Relaxed structures from a DFT study of a neutral Ga atom on Si's site in clean Si(001)-2×1, strained by +3.0% in its plane

They can include metastable forms and reference structures, such as a clean host or a free molecule. Learned potentials proposed many of the starting structures, and made any amorphous part.

A slab (GaH32Si223, net moment 3 μB), relaxed in r2SCAN+rVV10 with the first 64 atoms held:
256
Lattice="15.836 0 0 0 15.836 0 0 0 30" pbc="T T F"
H 1.154 1.98 6
H 2.805 1.98 6
H 5.113 1.98 6
H 6.764 1.98 6
H 9.072 1.98 6
H 10.723 1.98 6
H 13.031 1.98 6
H 14.682 1.98 6
H 1.154 5.939 6
H 2.805 5.939 6
H 5.113 5.939 6
H 6.764 5.939 6
H 9.072 5.939 6
H 10.723 5.939 6
H 13.031 5.939 6
H 14.682 5.939 6
H 1.154 9.898 6
H 2.805 9.898 6
H 5.113 9.898 6
H 6.764 9.898 6
H 9.072 9.898 6
H 10.723 9.898 6
H 13.031 9.898 6
H 14.682 9.898 6
H 1.154 13.857 6
H 2.805 13.857 6
H 5.113 13.857 6
H 6.764 13.857 6
H 9.072 13.857 6
H 10.723 13.857 6
H 13.031 13.857 6
H 14.682 13.857 6
Si 0 1.98 6.942
Si 3.959 1.98 6.942
Si 7.918 1.98 6.942
Si 11.877 1.98 6.942
Si 0 5.939 6.942
Si 3.959 5.939 6.942
Si 7.918 5.939 6.942
Si 11.877 5.939 6.942
Si 0 9.898 6.942
Si 3.959 9.898 6.942
Si 7.918 9.898 6.942
Si 11.877 9.898 6.942
Si 0 13.857 6.942
Si 3.959 13.857 6.942
Si 7.918 13.857 6.942
Si 11.877 13.857 6.942
Si 0 0 8.273
Si 3.959 0 8.273
Si 7.918 0 8.273
Si 11.877 0 8.273
Si 0 3.959 8.273
Si 3.959 3.959 8.273
Si 7.918 3.959 8.273
Si 11.877 3.959 8.273
Si 0 7.918 8.273
Si 3.959 7.918 8.273
Si 7.918 7.918 8.273
Si 11.877 7.918 8.273
Si 0 11.877 8.273
Si 3.959 11.877 8.273
Si 7.918 11.877 8.273
Si 11.877 11.877 8.273
Si 1.979 -0.001 9.596
Si 5.939 0.001 9.605
Si 9.897 0 9.599
Si 1.979 3.959 9.597
Si 5.938 3.959 9.606
Si 9.897 3.96 9.598
Si 13.857 3.959 9.604
Si 1.979 7.918 9.597
Si 5.939 7.917 9.605
Si 9.898 7.918 9.599
Si 13.857 7.918 9.604
Si 1.978 11.879 9.595
Si 5.939 11.876 9.605
Si 9.897 11.876 9.598
Si 13.858 11.879 9.602
Si 13.858 15.834 9.602
Si 1.978 1.977 10.919
Si 5.94 1.98 10.937
Si 9.897 1.98 10.924
Si 13.859 1.976 10.93
Si 1.98 5.938 10.923
Si 5.94 5.938 10.938
Si 9.897 5.938 10.925
Si 13.856 5.938 10.935
Si 1.977 9.901 10.918
Si 5.939 9.897 10.936
Si 9.896 9.898 10.924
Si 13.859 9.901 10.93
Si 1.98 13.857 10.922
Si 5.939 13.857 10.935
Si 9.896 13.856 10.924
Si 13.856 13.857 10.935
Si 3.946 9.901 12.25
Si 11.875 9.901 12.25
Si 0.007 1.979 12.255
Si 3.948 1.978 12.252
Si 7.926 1.985 12.263
Si 11.875 1.977 12.25
Si 0.007 5.937 12.257
Si 3.951 5.938 12.259
Si 7.926 5.938 12.263
Si 11.87 5.938 12.258
Si 0.008 9.897 12.255
Si 7.925 9.891 12.262
Si 0.007 13.856 12.256
Si 3.951 13.857 12.258
Si 7.924 13.856 12.26
Si 11.869 13.856 12.258
Si 0.008 0 13.585
Si 3.946 0.001 13.585
Si 7.925 0.001 13.587
Si 11.862 0.001 13.584
Si 0.012 3.957 13.586
Si 3.951 3.952 13.581
Si 7.933 3.962 13.597
Si 11.871 3.951 13.579
Si 0.01 7.918 13.584
Si 3.945 7.926 13.577
Si 7.927 7.914 13.596
Si 11.866 7.927 13.576
Si 0.012 11.876 13.584
Si 3.95 11.877 13.583
Si 7.927 11.875 13.586
Si 11.868 11.877 13.585
Si 1.977 0.001 14.938
Si 5.934 0.005 14.892
Si 9.894 0.004 14.941
Si 13.852 0 14.887
Si 1.983 3.959 14.935
Si 5.933 3.97 14.891
Si 9.916 3.969 14.937
Si 13.858 3.959 14.89
Si 1.979 7.915 14.935
Si 5.923 7.91 14.886
Si 9.91 7.907 14.935
Si 13.853 7.915 14.883
Si 1.982 11.876 14.935
Si 5.938 11.873 14.894
Si 9.898 11.872 14.937
Si 13.86 11.876 14.891
Si 5.944 1.987 16.209
Si 13.854 1.977 16.208
Si 5.921 5.944 16.204
Si 13.867 5.94 16.21
Si 5.939 9.89 16.208
Si 13.857 9.892 16.204
Si 5.934 13.858 16.206
Si 13.855 13.859 16.207
Si 1.981 1.981 16.277
Si 9.89 1.986 16.278
Si 1.976 5.936 16.28
Si 9.922 5.94 16.273
Si 1.981 9.895 16.272
Si 9.892 9.892 16.272
Si 1.978 13.855 16.275
Si 9.892 13.854 16.273
Si 4 1.982 17.569
Si 7.879 1.972 17.588
Si 11.908 1.977 17.569
Si 15.798 1.979 17.568
Si 3.993 5.934 17.553
Ga 7.892 5.936 17.579
Si 11.923 5.939 17.552
Si 15.803 5.937 17.564
Si 3.995 9.893 17.569
Si 7.88 9.91 17.58
Si 11.911 9.896 17.56
Si 15.802 9.891 17.565
Si 3.992 13.857 17.572
Si 7.876 13.857 17.569
Si 11.909 13.854 17.566
Si 15.798 13.856 17.569
Si 4.016 0.005 18.898
Si 15.806 0.003 18.899
Si 7.848 3.93 18.914
Si 4.003 3.961 18.897
Si 11.905 3.962 18.891
Si 15.776 3.959 18.894
Si 4.02 7.906 18.892
Si 11.939 7.921 18.89
Si 15.81 7.911 18.899
Si 7.879 7.957 18.91
Si 3.987 11.874 18.896
Si 7.844 11.886 18.89
Si 11.913 11.872 18.892
Si 15.77 11.87 18.888
Si 7.878 15.824 18.893
Si 11.928 15.83 18.897
Si 1.999 0.001 20.132
Si 9.875 3.936 20.115
Si 1.967 3.956 20.109
Si 2.005 7.915 20.127
Si 9.914 7.944 20.114
Si 1.952 11.874 20.107
Si 9.874 11.884 20.1
Si 9.903 15.834 20.125
Si 5.928 3.937 20.346
Si 13.835 3.96 20.325
Si 5.957 7.937 20.326
Si 13.876 7.924 20.32
Si 5.912 11.875 20.34
Si 13.839 11.865 20.33
Si 5.951 15.828 20.333
Si 13.87 15.823 20.321
Si 1.996 1.997 21.418
Si 9.908 1.977 21.429
Si 1.995 5.918 21.413
Si 9.91 5.937 21.378
Si 1.976 9.901 21.404
Si 9.912 9.93 21.419
Si 1.972 13.847 21.403
Si 9.885 13.847 21.404
Si 5.913 1.963 21.717
Si 13.861 1.967 21.684
Si 5.927 5.948 21.683
Si 13.843 5.949 21.69
Si 5.886 9.893 21.712
Si 13.885 9.889 21.715
Si 13.892 13.846 21.697
Si 5.897 13.853 21.713
Si 3.844 1.865 22.934
Si 11.794 1.925 22.911
Si 0.098 1.981 22.895
Si 8.014 1.993 22.899
Si 0.09 5.935 22.89
Si 8.021 5.904 22.871
Si 3.857 6.036 22.915
Si 11.757 6.043 22.898
Si 3.813 9.813 22.937
Si 11.8 9.775 22.933
Si 7.99 9.922 22.892
Si 0.135 10.004 22.926
Si 0.13 13.74 22.925
Si 8.001 13.823 22.894
Si 3.812 13.938 22.929
Si 11.793 13.868 22.873
Si 8.965 7.918 23.611
Si 1.028 7.95 23.617
Si 2.929 11.875 23.626
Si 1.019 15.793 23.621
Si 3.157 3.956 23.708
Si 10.978 3.975 23.668
Si 10.985 11.824 23.655
Si 8.75 15.822 23.861
Si 0.82 3.961 23.967
Si 8.708 3.957 24.01
Si 8.694 11.864 24.015
Si 11.062 15.805 24.005
Si 3.25 7.914 24.286
Si 11.186 7.907 24.279
Si 0.706 11.874 24.307
Si 3.237 15.822 24.296

A slab (GaH32Si223, net moment 1 μB), relaxed in r2SCAN+rVV10 with the first 64 atoms held:
256
Lattice="15.836 0 0 0 15.836 0 0 0 30" pbc="T T F"
H 1.154 1.98 6
H 2.805 1.98 6
H 5.113 1.98 6
H 6.764 1.98 6
H 9.072 1.98 6
H 10.723 1.98 6
H 13.031 1.98 6
H 14.682 1.98 6
H 1.154 5.939 6
H 2.805 5.939 6
H 5.113 5.939 6
H 6.764 5.939 6
H 9.072 5.939 6
H 10.723 5.939 6
H 13.031 5.939 6
H 14.682 5.939 6
H 1.154 9.898 6
H 2.805 9.898 6
H 5.113 9.898 6
H 6.764 9.898 6
H 9.072 9.898 6
H 10.723 9.898 6
H 13.031 9.898 6
H 14.682 9.898 6
H 1.154 13.857 6
H 2.805 13.857 6
H 5.113 13.857 6
H 6.764 13.857 6
H 9.072 13.857 6
H 10.723 13.857 6
H 13.031 13.857 6
H 14.682 13.857 6
Si 0 1.98 6.942
Si 3.959 1.98 6.942
Si 7.918 1.98 6.942
Si 11.877 1.98 6.942
Si 0 5.939 6.942
Si 3.959 5.939 6.942
Si 7.918 5.939 6.942
Si 11.877 5.939 6.942
Si 0 9.898 6.942
Si 3.959 9.898 6.942
Si 7.918 9.898 6.942
Si 11.877 9.898 6.942
Si 0 13.857 6.942
Si 3.959 13.857 6.942
Si 7.918 13.857 6.942
Si 11.877 13.857 6.942
Si 0 0 8.273
Si 3.959 0 8.273
Si 7.918 0 8.273
Si 11.877 0 8.273
Si 0 3.959 8.273
Si 3.959 3.959 8.273
Si 7.918 3.959 8.273
Si 11.877 3.959 8.273
Si 0 7.918 8.273
Si 3.959 7.918 8.273
Si 7.918 7.918 8.273
Si 11.877 7.918 8.273
Si 0 11.877 8.273
Si 3.959 11.877 8.273
Si 7.918 11.877 8.273
Si 11.877 11.877 8.273
Si 1.979 -0.001 9.596
Si 5.939 0.001 9.605
Si 9.897 0.001 9.598
Si 13.858 -0.001 9.602
Si 1.979 3.959 9.597
Si 5.939 3.96 9.606
Si 9.897 3.96 9.598
Si 13.857 3.959 9.604
Si 1.979 7.917 9.597
Si 5.939 7.917 9.606
Si 9.898 7.917 9.598
Si 13.857 7.918 9.604
Si 1.978 11.879 9.595
Si 5.939 11.876 9.605
Si 9.897 11.876 9.598
Si 13.857 11.879 9.602
Si 1.978 1.977 10.919
Si 5.94 1.98 10.937
Si 9.896 1.98 10.924
Si 13.858 1.976 10.931
Si 1.981 5.938 10.924
Si 5.94 5.938 10.939
Si 9.896 5.938 10.925
Si 13.856 5.938 10.936
Si 1.977 9.9 10.917
Si 5.94 9.897 10.936
Si 9.896 9.897 10.923
Si 13.858 9.9 10.93
Si 1.98 13.857 10.922
Si 5.939 13.857 10.935
Si 9.896 13.857 10.923
Si 13.856 13.857 10.935
Si 3.946 9.901 12.249
Si 11.874 9.9 12.249
Si 0.007 1.979 12.256
Si 3.948 1.978 12.252
Si 7.926 1.985 12.264
Si 11.874 1.977 12.251
Si 0.007 5.937 12.257
Si 3.952 5.938 12.259
Si 7.926 5.938 12.264
Si 11.87 5.938 12.258
Si 0.007 9.897 12.254
Si 7.926 9.891 12.262
Si 0.007 13.857 12.256
Si 3.952 13.858 12.257
Si 7.925 13.857 12.259
Si 11.868 13.857 12.257
Si 0.008 0 13.585
Si 3.947 0.002 13.585
Si 7.926 0.002 13.587
Si 11.861 0.002 13.584
Si 0.012 3.957 13.587
Si 3.951 3.952 13.582
Si 7.933 3.962 13.599
Si 11.87 3.951 13.58
Si 0.009 7.918 13.584
Si 3.946 7.926 13.577
Si 7.928 7.914 13.597
Si 11.865 7.926 13.577
Si 0.011 11.876 13.583
Si 3.951 11.877 13.582
Si 7.929 11.875 13.585
Si 11.866 11.877 13.582
Si 1.977 0.001 14.938
Si 5.935 0.006 14.892
Si 9.893 0.005 14.943
Si 13.851 0.001 14.887
Si 1.983 3.959 14.936
Si 5.933 3.97 14.892
Si 9.916 3.969 14.94
Si 13.858 3.959 14.891
Si 1.979 7.915 14.934
Si 5.924 7.91 14.886
Si 9.91 7.906 14.937
Si 13.852 7.915 14.883
Si 1.982 11.876 14.933
Si 5.94 11.873 14.89
Si 9.899 11.872 14.938
Si 13.856 11.876 14.886
Si 5.944 1.986 16.21
Si 13.854 1.977 16.209
Si 5.921 5.944 16.204
Si 13.868 5.94 16.211
Si 5.941 9.892 16.205
Si 13.854 9.894 16.2
Si 5.936 13.856 16.202
Si 13.851 13.857 16.202
Si 1.982 1.98 16.278
Si 9.89 1.986 16.282
Si 1.977 5.937 16.28
Si 9.922 5.939 16.278
Si 1.981 9.896 16.271
Si 9.891 9.891 16.274
Si 1.978 13.854 16.274
Si 9.893 13.855 16.275
Si 4.001 1.982 17.57
Si 7.878 1.973 17.592
Si 11.91 1.977 17.572
Si 15.799 1.979 17.569
Si 3.994 5.934 17.553
Ga 7.89 5.935 17.583
Si 11.925 5.939 17.555
Si 15.804 5.938 17.565
Si 3.997 9.894 17.565
Si 7.879 9.909 17.582
Si 11.911 9.896 17.562
Si 15.797 9.893 17.557
Si 3.995 13.855 17.568
Si 7.875 13.858 17.571
Si 11.91 13.855 17.568
Si 15.793 13.854 17.562
Si 4.019 -0.001 18.893
Si 7.845 3.93 18.921
Si 4.002 3.961 18.897
Si 11.908 3.962 18.894
Si 15.78 3.959 18.897
Si 4.023 7.912 18.887
Si 11.941 7.921 18.894
Si 15.809 7.919 18.892
Si 7.878 7.956 18.912
Si 3.988 11.874 18.894
Si 7.844 11.886 18.891
Si 11.912 11.872 18.893
Si 15.764 11.87 18.882
Si 7.877 15.824 18.896
Si 11.93 15.83 18.902
Si 15.804 15.832 18.892
Si 9.876 3.936 20.117
Si 1.97 3.956 20.115
Si 2.005 7.928 20.112
Si 9.914 7.943 20.115
Si 1.947 11.875 20.099
Si 9.874 11.884 20.101
Si 1.999 15.824 20.116
Si 9.904 15.834 20.128
Si 13.839 3.96 20.327
Si 5.955 7.937 20.328
Si 13.881 7.926 20.324
Si 5.912 11.875 20.34
Si 13.837 11.866 20.331
Si 5.95 15.829 20.335
Si 13.875 15.823 20.326
Si 5.922 3.937 20.354
Si 2.001 1.978 21.404
Si 9.909 1.978 21.43
Si 2 5.937 21.399
Si 9.911 5.937 21.381
Si 1.973 9.905 21.397
Si 9.914 9.928 21.419
Si 1.969 13.845 21.395
Si 9.886 13.847 21.407
Si 5.905 1.959 21.726
Si 13.871 1.969 21.69
Si 13.853 5.948 21.695
Si 5.92 5.951 21.692
Si 5.891 9.895 21.714
Si 13.885 9.892 21.718
Si 13.893 13.844 21.701
Si 5.9 13.852 21.715
Si 3.828 1.857 22.935
Si 11.798 1.927 22.911
Si 0.119 1.989 22.887
Si 8.013 1.992 22.899
Si 0.112 5.924 22.881
Si 8.019 5.905 22.873
Si 3.841 6.041 22.914
Si 11.762 6.041 22.898
Si 3.813 9.822 22.933
Si 11.799 9.779 22.935
Si 7.995 9.924 22.894
Si 0.135 10.017 22.934
Si 0.131 13.728 22.933
Si 8.004 13.821 22.899
Si 3.811 13.931 22.926
Si 11.793 13.869 22.877
Si 8.967 7.917 23.612
Si 1.031 7.963 23.614
Si 2.914 11.876 23.633
Si 1.024 15.78 23.622
Si 3.138 3.955 23.73
Si 10.988 3.975 23.681
Si 10.982 11.827 23.66
Si 0.855 3.96 23.948
Si 8.755 15.822 23.858
Si 8.714 3.956 24.004
Si 8.693 11.864 24.026
Si 11.067 15.807 24.01
Si 3.246 7.926 24.266
Si 11.188 7.907 24.277
Si 0.691 11.874 24.341
Si 3.236 15.81 24.284

A slab (GaH32Si223, net moment 3 μB), relaxed in r2SCAN+rVV10 with the first 64 atoms held:
256
Lattice="15.836 0 0 0 15.836 0 0 0 30" pbc="T T F"
H 1.154 1.98 6
H 2.805 1.98 6
H 5.113 1.98 6
H 6.764 1.98 6
H 9.072 1.98 6
H 10.723 1.98 6
H 13.031 1.98 6
H 14.682 1.98 6
H 1.154 5.939 6
H 2.805 5.939 6
H 5.113 5.939 6
H 6.764 5.939 6
H 9.072 5.939 6
H 10.723 5.939 6
H 13.031 5.939 6
H 14.682 5.939 6
H 1.154 9.898 6
H 2.805 9.898 6
H 5.113 9.898 6
H 6.764 9.898 6
H 9.072 9.898 6
H 10.723 9.898 6
H 13.031 9.898 6
H 14.682 9.898 6
H 1.154 13.857 6
H 2.805 13.857 6
H 5.113 13.857 6
H 6.764 13.857 6
H 9.072 13.857 6
H 10.723 13.857 6
H 13.031 13.857 6
H 14.682 13.857 6
Si 0 1.98 6.942
Si 3.959 1.98 6.942
Si 7.918 1.98 6.942
Si 11.877 1.98 6.942
Si 0 5.939 6.942
Si 3.959 5.939 6.942
Si 7.918 5.939 6.942
Si 11.877 5.939 6.942
Si 0 9.898 6.942
Si 3.959 9.898 6.942
Si 7.918 9.898 6.942
Si 11.877 9.898 6.942
Si 0 13.857 6.942
Si 3.959 13.857 6.942
Si 7.918 13.857 6.942
Si 11.877 13.857 6.942
Si 0 0 8.273
Si 3.959 0 8.273
Si 7.918 0 8.273
Si 11.877 0 8.273
Si 0 3.959 8.273
Si 3.959 3.959 8.273
Si 7.918 3.959 8.273
Si 11.877 3.959 8.273
Si 0 7.918 8.273
Si 3.959 7.918 8.273
Si 7.918 7.918 8.273
Si 11.877 7.918 8.273
Si 0 11.877 8.273
Si 3.959 11.877 8.273
Si 7.918 11.877 8.273
Si 11.877 11.877 8.273
Si 5.939 0.001 9.605
Si 9.897 0 9.598
Si 13.858 -0.001 9.602
Si 1.979 3.959 9.597
Si 5.939 3.96 9.605
Si 9.898 3.96 9.598
Si 13.857 3.959 9.604
Si 1.979 7.918 9.597
Si 5.938 7.917 9.606
Si 9.897 7.918 9.599
Si 13.857 7.918 9.604
Si 1.979 11.878 9.596
Si 5.939 11.876 9.605
Si 9.897 11.876 9.598
Si 13.858 11.879 9.602
Si 1.978 15.834 9.595
Si 1.977 1.977 10.918
Si 5.94 1.98 10.936
Si 9.896 1.98 10.924
Si 13.858 1.976 10.93
Si 1.98 5.939 10.923
Si 5.94 5.938 10.938
Si 9.897 5.939 10.925
Si 13.856 5.939 10.935
Si 1.978 9.9 10.919
Si 5.939 9.897 10.937
Si 9.896 9.898 10.925
Si 13.859 9.901 10.93
Si 1.98 13.856 10.923
Si 5.939 13.856 10.935
Si 9.896 13.856 10.924
Si 13.856 13.857 10.935
Si 11.874 1.977 12.25
Si 0.007 1.979 12.255
Si 3.947 1.977 12.25
Si 7.926 1.985 12.262
Si 0.007 5.939 12.257
Si 3.951 5.939 12.258
Si 7.926 5.938 12.263
Si 11.87 5.939 12.258
Si 0.007 9.898 12.256
Si 3.947 9.9 12.252
Si 7.925 9.891 12.263
Si 11.875 9.901 12.251
Si 0.007 13.856 12.256
Si 3.952 13.857 12.258
Si 7.924 13.856 12.26
Si 11.869 13.857 12.258
Si 0.012 0 13.584
Si 3.951 0.001 13.584
Si 7.93 0.002 13.585
Si 11.867 0.001 13.584
Si 0.009 3.958 13.584
Si 3.945 3.951 13.578
Si 7.927 3.962 13.597
Si 11.865 3.951 13.576
Si 0.012 7.919 13.586
Si 3.95 7.925 13.58
Si 7.932 7.913 13.597
Si 11.87 7.927 13.578
Si 0.008 11.877 13.586
Si 3.946 11.877 13.585
Si 7.923 11.875 13.588
Si 11.864 11.877 13.586
Si 1.982 0.001 14.936
Si 5.941 0.004 14.89
Si 9.899 0.004 14.94
Si 13.858 0.001 14.887
Si 1.978 3.962 14.934
Si 5.923 3.967 14.888
Si 9.91 3.97 14.935
Si 13.852 3.961 14.884
Si 1.983 7.918 14.935
Si 5.932 7.907 14.89
Si 9.915 7.908 14.937
Si 13.857 7.918 14.888
Si 1.977 11.877 14.938
Si 5.932 11.872 14.896
Si 9.894 11.873 14.939
Si 13.855 11.877 14.891
Si 5.941 1.985 16.206
Si 13.856 1.983 16.202
Si 5.918 5.935 16.205
Si 13.864 5.938 16.21
Si 5.941 9.887 16.209
Si 13.855 9.896 16.21
Si 5.937 13.858 16.206
Si 13.857 13.859 16.207
Si 1.98 1.982 16.274
Si 9.892 1.987 16.275
Si 1.974 5.94 16.279
Si 9.921 5.938 16.273
Si 1.98 9.896 16.276
Si 9.89 9.892 16.276
Si 1.979 13.859 16.276
Si 9.894 13.855 16.273
Si 3.997 1.982 17.567
Si 7.879 1.967 17.582
Si 11.912 1.982 17.562
Si 15.797 1.985 17.563
Si 3.989 5.942 17.553
Ga 7.891 5.944 17.58
Si 11.921 5.94 17.553
Si 15.8 5.94 17.563
Si 3.996 9.892 17.57
Si 7.878 9.908 17.585
Si 11.907 9.899 17.567
Si 15.801 9.895 17.57
Si 3.995 13.86 17.571
Si 7.878 13.851 17.57
Si 11.911 13.855 17.567
Si 15.8 13.862 17.572
Si 3.986 0.007 18.9
Si 11.911 0.003 18.888
Si 15.775 0.013 18.897
Si 7.876 3.923 18.911
Si 4.019 3.965 18.887
Si 11.941 3.96 18.892
Si 15.802 3.962 18.892
Si 3.993 7.911 18.903
Si 11.903 7.918 18.892
Si 15.774 7.912 18.901
Si 7.846 7.951 18.912
Si 4.024 11.876 18.89
Si 7.877 11.884 18.898
Si 11.934 11.878 18.899
Si 15.805 11.878 18.893
Si 7.85 15.823 18.887
Si 1.956 0.005 20.131
Si 9.914 3.937 20.113
Si 1.999 3.959 20.109
Si 1.96 7.918 20.129
Si 9.871 7.94 20.117
Si 2.004 11.878 20.105
Si 9.908 11.875 20.123
Si 9.877 15.831 20.103
Si 13.834 0.006 20.326
Si 5.952 3.947 20.328
Si 13.876 3.964 20.328
Si 5.924 7.95 20.338
Si 13.829 7.923 20.325
Si 5.949 11.876 20.34
Si 13.877 11.878 20.328
Si 5.918 15.828 20.33
Si 1.96 2 21.417
Si 9.912 1.952 21.42
Si 1.96 5.92 21.415
Si 9.903 5.938 21.377
Si 1.982 9.906 21.404
Si 9.904 9.902 21.434
Si 1.976 13.85 21.401
Si 9.888 13.862 21.399
Si 5.914 1.976 21.693
Si 13.864 1.985 21.702
Si 5.942 5.948 21.678
Si 13.851 5.945 21.699
Si 5.893 9.907 21.733
Si 13.889 9.901 21.702
Si 5.894 13.856 21.714
Si 13.89 13.861 21.693
Si 0.102 1.884 22.916
Si 3.849 1.981 22.913
Si 8 1.96 22.894
Si 11.793 2.1 22.933
Si 11.758 5.842 22.895
Si 3.864 5.941 22.893
Si 0.095 6.043 22.912
Si 8.028 6.005 22.884
Si 0.134 9.814 22.919
Si 8.005 9.849 22.907
Si 11.806 9.943 22.908
Si 3.811 10.024 22.944
Si 3.809 13.747 22.934
Si 11.791 13.841 22.869
Si 0.129 13.946 22.918
Si 8.001 13.894 22.886
Si 8.952 3.977 23.605
Si 10.917 7.902 23.619
Si 2.922 7.961 23.616
Si 1.003 11.882 23.621
Si 2.911 15.799 23.629
Si 10.99 0.049 23.666
Si 0.786 3.966 23.713
Si 8.757 11.878 23.801
Si 8.702 0.012 24.012
Si 3.125 3.969 23.968
Si 11.059 11.898 23.989
Si 8.672 7.922 24.112
Si 11.177 3.976 24.265
Si 0.698 7.923 24.279
Si 3.22 11.887 24.323
Si 0.684 15.833 24.286
